Computed values

PBEsol on r²SCAN+rVV10 geometries gives a free-standing (112) film of 8 cation layers cut from tetragonal (P42/nmc) Hf0.5Zr0.5O2 (indexed on a 3.6 × 3.6 × 5.2 Å cell, Hf and Zr in alternate planes, with 2 H2O taken up on each face per 37 Å² cell) (remark: not checked against measurements; it may have no barrier to the lower form; sensitive to the arrangement of H; only metastable) a magnitude of the difference between its faces' vacuum levels of 0.00 eV.
r²SCAN+rVV10 predicts that a vacuum-separated ZrO$_2$ (010) slab containing 6 cation planes and constructed from the antipolar orthorhombic structure (space group Pbca) (indexed with a = 10.1 Å, b = 5.3 Å, c = 5.1 Å, 2 × (O → NH) per 51 Å² on each surface) (remark: not checked against measurements; sensitive to the arrangement of H) has a magnitude of the difference between its faces' vacuum levels of 0.00 eV and a change in ionisation energy from the bare film (from the bulk band edge, mean of both faces) of -1.48 eV.